Calculated properties

With r2SCAN+rVV10, we obtain for zincblende MgSe an electrons' least distance to the next band, among the states near their edge of 4.31 eV, an electron mass in the lightest direction of 0.22 mₑ, an electron mass in the heaviest direction of 0.22 mₑ, a distance from the electrons' edge to the other spin's of 0.00 eV, an electrons' distance to the next band at their edge of 4.47 eV and a holes' least distance to the next band, among the states near their edge of 0.00 eV.